Simulation summary

Within r²SCAN, HfZr₂Co₂Pd₂As₄ (Pm, no. 6) is found to have a mean Bader charge (Hf) of 1.74 e, a mean Bader charge (Zr) of 1.63 e, a mean Bader charge (Co) of -0.19 e, a mean Bader charge (Pd) of -0.50 e and a mean Bader charge (As) of -0.90 e.

Na₅GaSn₂ intermetallic (P2₁/m, no. 11) was studied in r²SCAN, where its mean Bader charge (Na) equals 0.78 e, its mean Bader charge (Ga) equals -0.65 e and its mean Bader charge (Sn) equals -1.63 e.

Within r2SCAN+U, Mn₆OF₁₁ (Cm, no. 8) is found to have a mean Bader charge (Mn) of 1.70 e, a mean Bader charge (O) of -1.20 e and a mean Bader charge (F) of -0.82 e.

Within r²SCAN, BaMgRuGa₂ intermetallic (P4/mmm, no. 123) is found to have a mean Bader charge (Ba) of 1.14 e, a mean Bader charge (Mg) of 1.30 e, a mean Bader charge (Ru) of -2.07 e and a mean Bader charge (Ga) of -0.19 e.

Sc5Pt2As (I4/mcm) was studied in r²SCAN, where its mean Bader charge (Sc) equals 1.44 e, its mean Bader charge (Pt) equals -2.38 e and its mean Bader charge (As) equals -2.17 e.

Within r2SCAN+U, Cs₂CaPuCl₆ (cesium calcium plutonium chloride) (Fm-3m, no. 225) is found to have a mean Bader charge (Cs) of 0.89 e, a mean Bader charge (Ca) of 1.59 e, a mean Bader charge (Pu) of 1.58 e and a mean Bader charge (Cl) of -0.83 e.

Zr₃Mn₄Ge₄ (zirconium manganese germanide) (Immm, no. 71) was studied in r²SCAN, where its mean Bader charge (Zr) equals 1.45 e, its mean Bader charge (Mn) equals 0.23 e and its mean Bader charge (Ge) equals -1.31 e.

Within r2SCAN+rVV10, PdSe4S2Br2 (P-1) is found to have a mean Bader charge (Pd) of 0.36 e, a mean Bader charge (Se) of 0.22 e, a mean Bader charge (S) of -0.21 e and a mean Bader charge (Br) of -0.41 e.

Within r2SCAN+rVV10, Rb₂AgYCl₆ (rubidium silver yttrium chloride) (P2₁/c, no. 14) is found to have a mean Bader charge (Rb) of 0.88 e, a mean Bader charge (Ag) of 0.65 e, a mean Bader charge (Y) of 2.16 e and a mean Bader charge (Cl) of -0.76 e.

SrAuF₆ (strontium gold fluoride) (C2/m, no. 12) was studied in r²SCAN, where its mean Bader charge (Sr) equals 1.77 e, its mean Bader charge (Au) equals 1.89 e and its mean Bader charge (F) equals -0.61 e.

SrCe2Se2F4 (I4/mmm) was studied in r²SCAN, where its mean Bader charge (Sr) equals 1.72 e, its mean Bader charge (Ce) equals 2.01 e, its mean Bader charge (Se) equals -1.17 e and its mean Bader charge (F) equals -0.85 e.

Within r²SCAN, Mg₃TiPt₂ intermetallic (Fd-3m, no. 227) is found to have a mean Bader charge (Mg) of 1.48 e, a mean Bader charge (Ti) of 1.48 e and a mean Bader charge (Pt) of -2.97 e.

Within r²SCAN, Ti₄FeCo intermetallic (P4/mmm, no. 123) is found to have a mean Bader charge (Ti) of 0.74 e, a mean Bader charge (Fe) of -1.48 e and a mean Bader charge (Co) of -1.48 e.

Within r²SCAN, La₃Y₂Sn₃ intermetallic (P6₃/mcm, no. 193) is found to have a mean Bader charge (La) of 1.15 e, a mean Bader charge (Y) of 1.43 e and a mean Bader charge (Sn) of -2.08 e.

Within r²SCAN, PrNi₃In₆ intermetallic (Pmmn, no. 59) is found to have a mean Bader charge (Pr) of 1.40 e, a mean Bader charge (Ni) of -0.52 e and a mean Bader charge (In) of 0.03 e.

Within r2SCAN+rVV10, KCaIBr₂ (Cmcm, no. 63) is found to have a mean Bader charge (K) of 0.85 e, a mean Bader charge (Ca) of 1.55 e, a mean Bader charge (I) of -0.77 e and a mean Bader charge (Br) of -0.81 e.

YMg₃Pd₂ intermetallic (P6/mmm, no. 191) was studied in r²SCAN, where its mean Bader charge (Y) equals 1.53 e, its mean Bader charge (Mg) equals 1.32 e and its mean Bader charge (Pd) equals -2.75 e.

Within r²SCAN, Zr₃RhIrAuZn₃ (P-6, no. 174) is found to have a mean Bader charge (Zr) of 1.65 e, a mean Bader charge (Rh) of -1.63 e, a mean Bader charge (Ir) of -1.95 e, a mean Bader charge (Au) of -1.28 e and a mean Bader charge (Zn) of -0.04 e.

K₃Sr₂PaS₆ (potassium strontium protactinium sulfide) (C2/m, no. 12) was studied in r2SCAN+rVV10, where its mean Bader charge (K) equals 0.81 e, its mean Bader charge (Sr) equals 1.52 e, its mean Bader charge (Pa) equals 2.37 e and its mean Bader charge (S) equals -1.31 e.

Within r²SCAN, Sr2Ir2Sn (C2/c) is found to have a mean Bader charge (Sr) of 1.34 e, a mean Bader charge (Ir) of -1.35 e and a mean Bader charge (Sn) of 0.02 e.

Within r²SCAN, V₃Cr₃Ga₂ intermetallic (R32, no. 155) is found to have a mean Bader charge (V) of 0.55 e, a mean Bader charge (Cr) of 0.09 e and a mean Bader charge (Ga) of -0.97 e.

Zr2Pt9Bi (P4/mmm) was studied in r²SCAN, where its mean Bader charge (Zr) equals 1.97 e, its mean Bader charge (Pt) equals -0.54 e and its mean Bader charge (Bi) equals 0.93 e.

LiRaBS₃ (P2₁/c, no. 14) was studied in r²SCAN, where its mean Bader charge (Li) equals 0.89 e, its mean Bader charge (Ra) equals 1.58 e, its mean Bader charge (B) equals 1.75 e and its mean Bader charge (S) equals -1.41 e.

Within r²SCAN, HfNi₅P₂ (hafnium nickel phosphide) (Immm, no. 71) is found to have a mean Bader charge (Hf) of 1.84 e, a mean Bader charge (Ni) of -0.09 e and a mean Bader charge (P) of -0.70 e.

Within r2SCAN+U, TlPuO₃(SeO₃) (P1, no. 1) is found to have a mean Bader charge (Tl) of 0.89 e, a mean Bader charge (Pu) of 2.77 e, a mean Bader charge (Se) of 2.06 e and a mean Bader charge (O) of -0.95 e.

Within r²SCAN, Fe₂PdPt₉ intermetallic (P4/mmm, no. 123) is found to have a mean Bader charge (Fe) of 1.05 e, a mean Bader charge (Pd) of 0.15 e and a mean Bader charge (Pt) of -0.25 e.

Within r2SCAN+rVV10, GaGeS (R-3m, no. 166) is found to have a mean Bader charge (Ga) of 0.99 e, a mean Bader charge (Ge) of -0.10 e and a mean Bader charge (S) of -0.89 e.

La₅Sb₂Te₂ (Cmce, no. 64) was studied in r2SCAN+rVV10, where its mean Bader charge (La) equals 1.28 e, its mean Bader charge (Sb) equals -1.69 e and its mean Bader charge (Te) equals -1.52 e.

TbZn₁₂ intermetallic (I4/mmm, no. 139) was studied in r²SCAN, where its mean Bader charge (Tb) equals 1.48 e and its mean Bader charge (Zn) equals -0.12 e.

Within r2SCAN+rVV10, CdBi2 (I4122) is found to have a mean Bader charge (Cd) of 0.30 e and a mean Bader charge (Bi) of -0.15 e.

Within r²SCAN, Au₅Ga₂Bi₂ intermetallic (P-1, no. 2) is found to have a mean Bader charge (Au) of -0.51 e, a mean Bader charge (Ga) of 0.72 e and a mean Bader charge (Bi) of 0.57 e.

C₈H₂₀N₆NiS₂ (P-1, no. 2) was studied in r2SCAN+rVV10, where its mean Bader charge (Ni) equals 0.70 e, its mean Bader charge (C) equals 0.49 e, its mean Bader charge (N) equals -0.98 e, its mean Bader charge (H) equals 0.09 e and its mean Bader charge (S) equals -0.24 e.